Simulation summary

According to DFT-PBEsol, germanium-site tin (SnGe) in Pt3GeSi (Cmcm, orthorhombic) (substituted fraction x = 1/6) has an electronic density of states near the Fermi level (within about 0.4 eV) of 0.316 states/eV per atom.
At the DFT-PBEsol level, GeSi2C2Sn(0 1 0) surface (Cm, monoclinic) (5.1 Å thick film) shows an electronic density of states near the Fermi level (within about 0.2 eV) of 0.404 states/eV per atom.
According to DFT-r2SCAN, ordered Ta0.5Nb0.5N(1 0 0) surface (Imm2, orthorhombic) (8.9 Å thick film) has an electronic density of states near the Fermi level (within about 0.2 eV) of 0.458 states/eV per atom.
At the DFT-PBEsol level, chalcopyrite cadmium germanium arsenide shows a computed electronic gap between occupied and empty levels of 0.018 eV.
According to DFT (LDA), a 2D sheet of Ge3SSeTe (P3m1, trigonal) (1 monolayer) has a ΔEf of -0.08 eV atom⁻¹.
According to PET-OMAD-S (machine-learned potential), titanium nitride(0 0 1) surface (14.7 Å thick film) has an E_surf of 1.36 J/m2.
At the DFT-r2SCAN level, Fe2P-type Pt2Ge(10-10) surface (P-62m, hexagonal) (11.8 Å thick film) shows a workfunction of 5.11 eV.
According to DFT-PBE, oxygen-site nitrogen (NO) (3-fold site) in ordered Sn0.5Si0.5O2 (Cmmm, orthorhombic) (substituted fraction x = 1/16) has a net spin magnetization integrated over the cell of 1 Bohr magnetons and a largest single-site spin moment (m_max) of 0.856 Bohr magnetons.